Calculated properties

wurtz-stannite Cu2MgSiS4, Sb_Si defect, sublattice concentration 1/4
functional: evGW@r2SCAN
calculated largest energy gap near the Fermi level: 1.088 eV
calculated ε(lowest unoccupied) − ε(highest occupied): 0.881 eV
experimental value: undoped Cu2MgSiS4 (orthorhombic, Pmn21): band gap 3.2 eV

Cu2Sc6O [P21/c]
functional: HSE06
calculated largest energy gap near the Fermi level: 0.245 eV
calculated ε(lowest unoccupied) − ε(highest occupied): 0.245 eV